DFT results

formula; system; theory; remark; avg. ICOHP (Mo–Mo back bonds, intact), before modification, surface Mo binding 2 added Cl [eV]; average back-bond ICOHP to Mo after surface modification (unbroken bonds, surface Mo with 2 added Cl) [eV]
bare Mo(110) following chlorine adsorption, 10.7 × 10¹⁴ cm⁻² Cl added; 0.84 nm² cell; r²SCAN+rVV10; from a provisional projection; -2.27; -2.05